First-principles data

PBEsol ΔSCF on r2SCAN+rVV10 geometries gives an F atom (bonded to C; one of 2 alike) of intact adsorbed CHF3 on clean, distorted cubic TaN(100) surface (areal coverage of 0.65 per square nanometer) (remark: its lab check passed, but had no case like this; the thin slab distorts; the surface is metastable, as it has a lower form; the slab is probably too thin, so it may be 0.4 eV off; the hole is probably overscreened in this small cell) a BE(F 1s) relative to the Fermi edge with single-line experimental calibration of 689.71 eV.
r2SCAN predicts that the Ce(Al) defect in CuAu-ordered Ga0.5Al0.5As (alloy with an ordered atomic arrangement) has a number of singly occupied orbitals in the +1 charge state of 0.0, a number of singly occupied orbitals in the 0 charge state of 1 and a local magnetic moment on the Ce atom in charge state 0, within its PAW sphere of 0.96 μB.